| compound | space group | system | functional | remark | result |
|---|---|---|---|---|---|
| Sc3ZrN4 | Cmmm, #65 | V_N⁰ (next to 4 Sc and 2 Zr), 32 atoms per supercell, pure elements as reference | DFT-PBEsol | - | ΔE_f 4.13 eV |
| Ba4P2S | I41/amd, #141 | Sb_P, 1/8 substitution | M08-HX | - | calculated largest E_g near the Fermi energy 2.760 eV; calculated electronic gap between occupied and empty levels 2.760 eV |
| Au7ZnIn2Sb2 | Fmmm, #69 | Ni_Au (6-fold site), 1/14 substitution | PET-OMat-S (machine-learned potential) | - | substitutional energy 0.27 eV |
| Ta4Ru | I4/m, #87 | - | OFR2 | doubtful: it includes the strain energy of another functional's geometry | E_f -0.22 eV per atom |
| SrBi2O6 | P-31m | Ru substituting for Bi, 1 in 6 | PBEsol+SOC | - | net μ_spin per cell 2.986 μ_B; highest spin moment of any atom 1.699 μ_B; highest atom-resolved orbital moment m_L in absolute value 0.030 μ_B |
| InGaAl2P4 | R3m, #160 | V_Ga⁰, 32 atoms per supercell, pure elements as reference | LAK | doubtful: it includes the strain energy of another functional's geometry | ΔE_f 4.87 eV |
| GaAl2PAs2(001) | Immm, #71 | 5.7-Å-thick slab | DFT (LDA) | - | work function φ 4.95 eV |
| YSeS | P1, #1 | - | DFT-HSE06 | - | compression modulus 68 GPa |
| RhAl8(100) | I4/mmm, #139 | 4.2-Å-thick slab | DFT-PBEsol | - | calculated energy gap 0.00 eV |
| TiTa4 | R-3m | - | r²SCAN+SOC | - | DOS within ~0.4 eV of E_F 1.424 states/eV per atom |
| Mn2GeBr6 | C2/m, #12 | nanosheet, 2-layer-thick film | HISS | - | electron affinity 3.07 eV |
| TaNb2WS8 | Pmm2, #25 | P_S (next to 1 Nb and 2 Ta), 1/16 substitution | SevenNet-0 (machine-learned potential) | doubtful: it includes the strain energy of another functional's geometry | substitutional energy 0.80 eV |
| Sc2CS | R-3m | neutral C vacancy, 28-atom cell, from the pure elements | PET-OMAD-S (machine-learned potential) | - | ΔE_f 1.05 eV |
| Fe2PtNi | R-3m | - | HSE12s | - | net magnetization 1.98 μ_B/atom |
| Sc4Co3Ge | P4/mmm, #123 | - | DFT-PBEsol | - | a 3.132 Å; cell parameter along the c axis 12.65 Å; volumetric mass density 5.745 g/cc; ⟨d_NN⟩ 2.685 Å; mean bond length at the Ge site for 14-fold coordination 2.977 Å |
| CrCuAl2 | P4/mmm, #123 | V_Cr⁰, 32 atoms per supercell, pure elements as reference | DFT-HSE06 | doubtful: it includes the strain energy of another functional's geometry | ΔE_f 0.30 eV |
| MgAu14Cu | P4/mmm, #123 | - | DFT-PBEsol | - | DOS within ~0.4 eV of E_F 0.293 states/eV per atom |
| RhNi4Cu15 | P4/mmm, #123 | - | rev-vdW-DF2 | doubtful: it includes the strain energy of another functional's geometry | E_f 0.02 eV per atom |
| BaAg2GeS4 | I222 | (001) surface, 8.0 Å film | DFT (LDA) | - | valence band maximum below the vacuum level 5.66 eV |
| La2Pt5Zn5 | Pmmm, #47 | V_La⁰ (next to 6 Pt and 12 Zn), 24 atoms per supercell, pure elements as reference | DFT-HSE06 | doubtful: it includes the strain energy of another functional's geometry | ΔE_f 4.30 eV |
| RhSn4 | I41/acd | (110) surface, 6.6 Å film | r²SCAN+D3(BJ)-ATM | - | surface formation energy 0.87 J m⁻² |
| TaPt4(100) | I4/m, #87 | 12.5-Å-thick slab | DFT-PBEsol | - | work function φ 5.20 eV |
| TiSnPt2Se8 | P3m1, #156 | Sn_Pt⁰ (site 1 of 2), 36 atoms per supercell, pure elements as reference | rVV10 | - | ΔE_f 0.08 eV |
| cubic CuRh2O4 | - | F_O, 1/16 substitution | DFT-HSE06 | - | DOS within ~0.4 eV of E_F 0.041 states/eV per atom; spin polarisation near the Fermi level -78.07 %; net μ_spin per cell 3 μ_B; highest spin moment of any atom 0.708 μ_B |